Simulation summary

## Mn2 Ni1 Te3 (P2_1/m)
r²SCAN+rVV10 results
states at the Fermi level per eV per atom of its element (Ni 3d): 0.65
states at the Fermi level per eV per atom of its element (Mn 3d): 0.18
states at the Fermi level per eV per atom of its element (Te 5s): 0.006
states at the Fermi level per eV per atom of its element (Te 5p): 0.38

## Ca1 Ge1 O6 Pt1 (P-31c)
DFT-r2SCAN results
largest spin moment within a sphere: 0.48 μB

## Mg3Ag4Ga2 (C2/m)
DFT-r2SCAN results
electrons per atom (filled shells, Ag 4d): 9.8
band centre from the Fermi level (filled shells, Ag 4d): -5.40 eV
electrons per atom (filled shells, Ga 4s): 1.6
band centre from the Fermi level (filled shells, Ga 4s): -6.46 eV
electrons per atom (filled shells, Ga 4p): 3.1
band centre from the Fermi level (filled shells, Ga 4p): -3.04 eV

## Tc2O5F4 (P21/c)
r²SCAN+rVV10 results
electron mass (along c): 8.8 m_e